DFT results

Compound, Symmetry, System, Theory, Remark, Result
Pd2Si, P-62m, "missing Si atom (V_Si), the 1b Si site", LAK + defect scattering theory, "not checked against measurements; the crystal distorts easily, so it may depend on the cell; may not be converged with the cell's size", residual resistivity in the dilute limit (averaged over directions) 34.2 μΩ cm per at.%
TiSi2, Fddd, "Zr on Si's site, with a the shortest axis and c the longest", PBEsol + defect scattering theory, not checked against measurements, residual resistivity in the dilute limit (averaged over directions) 33.8 μΩ cm per at.%
LaSi2, I41/amd, off-center substitutional Cl at the Si site, r2SCAN + defect scattering theory, not checked against measurements, residual resistivity in the dilute limit (averaged over directions) 27.8 μΩ cm per at.%; residual resistivity in the dilute limit (along a) 27.8 μΩ cm per at.%; residual resistivity in the dilute limit (along c) 27.8 μΩ cm per at.%
MoSi2, I4/mmm, Sn dopant on a Mo site (Sn_Mo), PBEsol + defect scattering theory, "not checked against measurements; only the initial slope, as a whole at.% may add far less; may not be converged with the cell's size", residual resistivity in the dilute limit (averaged over directions) 283 μΩ cm per at.%